{"compound": "CaLaCuGa", "space_group": "F-43m", "method": "PBEsol", "average DOS within approximately ±0.2 eV of the Fermi level [states/eV per atom]": 0.675, "average vF [10⁵ m/s]": 4.433, "Hill shear modulus [GPa]": 26.27, "Young's modulus (Voigt–Reuss–Hill average) [GPa]": 67.64, "elastic stiffness coefficient c11 [GPa]": 77.27, "elastic stiffness coefficient c12 [GPa]": 40.87}
{"compound": "Rh3CuAl4", "space_group": "P4/mmm", "method": "PBEsol", "wavenumber of the lowest-lying optical phonon at the Brillouin zone centre (negative if imaginary) [cm-1]": 93.81, "phonon-limited basal-plane resistivity at room temperature [μΩ-cm]": 6.316, "c-axis electron-phonon resistivity at room temperature [μΩ-cm]": 5.990, "dimensionless electron–phonon coupling λel-ph": 0.133, "average distance an electron travels between collisions at room temperature [nm]": 37.95}
{"compound": "MgZn₃S₃Te", "space_group": "P3m1, trigonal", "method": "PET-MAD-S 1.6 (machine-learned potential)", "enthalpy of formation [eV per atom]": -1.02}
{"compound": "CaAlBiO", "space_group": "P6₃mc, hexagonal", "method": "PET-MAD-S 1.6+D3(BJ) (machine-learned potential)", "bulk elastic modulus [GPa]": 56}
{"compound": "PtCoO₂", "space_group": "R3̄m, rhombohedral", "system": "+1.2% biaxial strain in the (0001) plane", "method": "SCAN", "volume [Å3/atom]": 10.3}
{"compound": "Hf₂SnS₆", "space_group": "P3̄m1, trigonal", "method": "M06-SX", "calculated electronic band gap [eV]": 2.13}
{"compound": "BaTiN₂", "space_group": "I4̄2d, tetragonal", "system": "at 20 GPa", "method": "PBEsol", "calculated lowest direct bandgap [eV]": 1.873}
{"compound": "TaRh₂Al₃", "space_group": "P4mm, tetragonal", "method": "PBEsol", "remark": "without LO-TO splitting", "top zone-centre optical mode [cm-1]": 387}